the reaction SiCl3CH3* → SiCl2CH3* + Cl* on Ni-terminated δ-Ni2Si(100) (axes b < a < c) by optB88-vdW//rev-vdW-DF2 (remark: the same calculation in rev-vdW-DF2 missed its lab check) -> activation energy from the adsorbed reactant 0.58 eV, ETS relative to the gas-phase reactant -0.51 eV
transfer of CH3 from adsorbed Cu(CH3) to the Cu(111) surface, leaving a Cu adatom by r2SCAN+rVV10//rev-vdW-DF2 (remark: the same calculation in rev-vdW-DF2 missed its lab check) -> activation energy from the adsorbed reactant 0.49 eV
reaction Ru(PhEt)(chd)* → Ru(cyclo[CH2CHCHCHCHCH])(PhEt)* + H* on Ru(0001) precovered with 10.1 H per nm², 1.59 nm² cell, PhEt: ethylbenzene, chd: 1,3-cyclohexadiene by r2SCAN+rVV10//rev-vdW-DF2 (remark: the same calculation in rev-vdW-DF2 missed its lab check on clean surfaces' barriers; the search may have missed a lower arrangement of the layer) -> activation energy from the adsorbed reactant 1.35 eV, transition-state destabilisation relative to the clean surface, both energies referenced to the gas (positive = less stable) 0.38 eV
reaction ring-C6* → chain-C6* on Al/Co-terminated CoAl(110), chain-C6: a chain of bare carbon atoms, ring-C6: a ring of bare carbon atoms by optB88-vdW//rev-vdW-DF2 (remark: the same calculation in rev-vdW-DF2 missed its lab check) -> activation energy from the adsorbed reactant 0.61 eV